Simulation summary

Q: What does PBE give for tetragonal NbMoO4 (I-4m2)?
A: The mass per unit volume is 5.333 g/cm³, the average nearest-neighbor distance is 2.027 angstrom, the unit cell dimension a is 4.006 angstrom, the lattice parameter c is 9.814 angstrom and the avg. NN distance at the Mo site (6 neighbors) is 2.074 angstrom.